Computed values

At the LDA level, tetragonal Cu2AgI4 (space group No. 82) (remark: doubtful: it includes the strain energy of another functional's geometry) shows a ΔH_f of -0.42 eV atom⁻¹.
At the HSE06 level, tetragonal CuRu2NbTa2 (space group No. 99) shows a volume of 15.5 Å³/atom.
According to PBEsol, Sr2ZnO3 (space group Pnma) (+2% biaxial strain in the (100) plane) has a volume of 14.6 Å³/atom.
According to PBEsol, tetragonal Sc2Sr3O5Te (space group No. 123) (remark: doubtful) has a reciprocal of the direction-averaged inverse hole effective mass of 0.636 mₑ.
At the PET-OMat-S (machine-learned potential) level, rhombohedral Ti2SiC (space group No. 160) shows a volume of 13.0 Å³/atom.
At the PBEsol level, trigonal Al2Cu2Pt (space group No. 156) shows a compression modulus of 140 GPa.
At the PET-OMAD-S (machine-learned potential) level, triclinic SnInAgTe3Se (space group No. 1) shows a ΔH_f of -0.21 eV atom⁻¹.
At the HSE06 level, monoclinic SnSr2Ba3S6 (space group No. 5) shows a calculated minimum direct energy gap of 2.913 eV.